Computed values

In the lab, unstrained HfO2 (phase not stated) shows a density of 10.108 g/cm³ (X-ray diffraction). According to r2SCAN, orthorhombic hafnium oxide (HfO₂) (Pca2₁) (-3% biaxial strain in the (001) plane) has a lattice constant a of 5.089 Å, a lattice constant b of 4.880 Å, a lattice constant c of 5.161 Å, a density of 10.91 g/cm³, a mean distance to the nearest neighbour of 2.035 Å and a shortest distance from Hf to its first shell of neighbours of 2.003 Å.
At the r2SCAN level, tetragonal Zr₂Pt₂GaSb (I4̄2d) (+1.6% uniaxial strain along [110]) shows a lattice constant a of 6.334 Å, a lattice constant c of 12.48 Å, a density of 10.13 g/cm³, a mean distance to the nearest neighbour of 2.682 Å, a shortest distance from Pt to its first shell of neighbours of 2.660 Å and a longest distance from Pt to its first shell of neighbours of 2.803 Å.